PBE run on BaSrZrTiO6 (Pmmm, orthorhombic), uniaxially strained by -0.8% along [010] finished: effective mass of electrons = 0.62 mₑ
r2SCAN run on IrSi (P213) finished: longitudinal sound velocity vl (polycrystalline) = 5.372 km s⁻¹, vt (polycrystal) = 2.627 km s⁻¹, ΘD (elastic) = 370.6 K
PET-OMat-S (machine-learned potential) run on YGaN2 (P3m1, trigonal) finished: volume = 15.2 Å³/atom
GW (G0W0 from PBE) run on CsRbI2 (P4/mmm, tetragonal) finished: calculated min. direct gap = 5.376 eV